| Compound | System | Method | Remark | Relative energy with respect to the polar structure [meV per 5-atom cell] |
|---|---|---|---|---|
| monolayer GaInTe$_{3}$ in the α-In$_{2}$Se$_{3}$ structure with atomic sequence Te–Ga–Te–In–Te from bottom to top | polar form = the one with the fourfold metal at the bottom, this one polar too but AbBaC-stacked, on a lattice relaxed for itself | DFT-PBEsol | not checked against measurements; the gap closes away from the polar form, so it's sensitive to the k-mesh | 14.71 |
| monolayer Ga$_{2}$S$_{3}$ in the α-In$_{2}$Se$_{3}$ structure | at +2% biaxial strain, in a form with both metals fourfold, on the polar form's lattice | DFT (LDA) | not checked against measurements | 107.76 |
| α-In$_{2}$Se$_{3}$-structured AlInS$_{2}$Se monolayer ordered S-Al-Se-In-S from its bottom face | polar form = the one with the fourfold metal at the bottom, this one polar too but AbBaC-stacked, on a lattice relaxed for itself | DFT-PBEsol | not checked against measurements | -12.94 |
| monolayer Al$_{2}$Te$_{3}$ in the α-In$_{2}$Se$_{3}$ structure | in a form that is polar, but stacked as AbBaC, on its own relaxed lattice | r2SCAN+rVV10 | not checked against measurements | 2.75 |